Computed values

## rhombohedral Cd3Se4Te4Zn5 [R3m], arsenic replacing selenium (site 4 of 4), 1 in every 12 substituted
DFT (LDA) results
remark: doubtful: it includes the strain energy of another functional's geometry
substitutional energy: 1.43 eV

## tetragonal magnesium selenate [I-4], vanadium replacing selenium, 1 in every 8 substituted
DFT-PBEsol results
substitutional energy: -3.60 eV

## HfZrPtAu [P4mm]
PET-OMat-S (machine-learned potential) results
V/N: 19.3 Å^3/atom

## tetragonal LaP2Rh2 [I4/mmm], neutral phosphorus-on-rhodium antisite (4-fold site), 30-atom supercell, referenced to the pure elements
DFT-PBEsol results
E_form: 1.40 eV

## tetragonal MnSnSr [P4/nmm], neutral tin-site vacancy, 24-atom supercell, referenced to the pure elements
r²SCAN+rVV10 results
remark: doubtful: it includes the strain energy of another functional's geometry
E_form: 3.26 eV

## tetragonal Hf4Rh5Sc [P4/mmm]
PET-OMat-S (machine-learned potential) results
E_form: -0.88 eV atom⁻¹

## silver nickelate, (100) film, thickness: approx. 10 Å, indexing: ordered cell, substitution: Se for outermost O
DFT-HSE06 results
remark: doubtful: the k-mesh, or the interpolation on it, may be too coarse
largest local spin magnetic moment μ_spin: 1.380 μ_B

## iron arsenide, (001) film, ~9 Å thick
HISS results
remark: not the ground state
calculated E_gap: 0.00 eV

## MgRuPb2O6 [C2/m]
PBEsol+DMFT results
maximum dynamically screened moment of a d shell in the paramagnetic state: 1.247 μ_B
max. instantaneous d moment: 2.009 μ_B

## orthorhombic AlCu2N2ScSr2 [Imma]
DFT-HSE06 results
calculated E_gap: 0.00 eV

## IrIn5 [I4/mcm], (100) surface, 10.6 Å film
PET-OMat-S (machine-learned potential) results
specific surface energy: 0.49 J/m2

## CdHgTe2 [P21/c], sheet, 1 layer
rVV10 results
cleavage energy Ecl: 0.43 J/m2

## A15 CoV3, germanium replacing vanadium, 1 in every 24 substituted
DFT-HSE06 results
substitutional energy: -0.25 eV

## tetragonal BaBiLi (100) [P4/nmm], 7.5 Å thick
WC results
electron affinity: 1.77 eV

## monoclinic Ge3Sn2 [C2/c], indium replacing tin (next to 4 Ge), 1 in every 12 substituted
r²SCAN+rVV10 results
D(E) averaged from about 0.4 eV below to about 0.4 eV above EF: 0.151 states/eV per atom

## tetragonal Ba3O4Pt [I4/mmm], neutral barium-site vacancy (4-fold site), 32-atom supercell, referenced to the pure elements
DFT (LDA) results
remark: doubtful: it includes the strain energy of another functional's geometry
E_form: 4.58 eV

## monoclinic Al2Cu4Zr3 (110) [C2/m], 7.6 Å thick
DFT-r2SCAN results
mean NN distance: 2.552 Å
z_max − z_min of the slab's atomic positions: 6.459 Å
shortest interatomic distance: 2.391 Å

## orthorhombic AsCa2CdSb (100) [Cmc21], 6.6 Å thick
DFT-r2SCAN results
E_vac − E_VBM: 4.18 eV

## tetragonal LaNaO4Ti [P4/nmm]
DFT (LDA) results
calculated smallest valence-to-conduction band gap at the same k-point: 2.629 eV

## monoclinic CaMoO5Si [C2/c]
SCAN+rVV10 results
largest local spin magnetic moment μ_spin: 1.738 μ_B

## orthorhombic Al3GaPt10Y2 [Amm2]
DFT-r2SCAN results
avg. distance from Ga to its 12 NNs: 2.705 Å

## monoclinic S3SeTaW [Cm]
rVV10 results
D(E) averaged from about 0.2 eV below to about 0.2 eV above EF: 0.517 states/eV per atom

## B1 cadmium selenide, bismuth replacing cadmium, 1 in every 16 substituted
AM05 results
remark: doubtful: it includes the strain energy of another functional's geometry
substitutional energy: -0.29 eV

## Mg5TiIr6 [Immm], (001) surface, 6.5 Å film
DFT-r2SCAN results
mean NN distance: 2.595 Å
z_max − z_min of the slab's atomic positions: 4.798 Å
shortest interatomic distance: 2.503 Å